DFT results

[r²SCAN] CoSi2 (Fm-3m), cleavage through a sheet of F on Si sites in the (111) plane, fluorite-type structure, 2.05 F per nm² or 1 per 4 primitive cells of the plane, neutral cell, cut between atomic planes 1.53 Å apart, with Si outermost on both sides (remark: not checked against measurements): relaxed ΔW_sep per F atom (bulk-to-surface E_seg, negative if embrittling) = -1.86 eV, relative shift of the relaxed separation work from the pure-crystal value = -18.1 %, relaxed work of separation W_sep (both surfaces combined) = 2.75 J/m^2